Crystal & Space group & Theory & Optical reflectivity R at 450 nm [%] & Optical reflectivity R at 550 nm [%] & Optical reflectivity R at 633 nm [%] & Optical reflectivity R at 650 nm [%] \\
\hline
BaPtZnIn$_{2}$ & No. 129 & DFT-r2SCAN & 48 & 65 & 66 & 67 \\
Y$_{2}$SnTe & No. 123 & r2SCAN+rVV10 & 36 & 36 & 36 & 36 \\
ZrV & P4/nmm & DFT-r2SCAN & 53 & 52 & 56 & 55 \\
Mg$_{6}$PdAg$_{5}$ & No. 10 & DFT-r2SCAN & 77 & 66 & 69 & 71 \\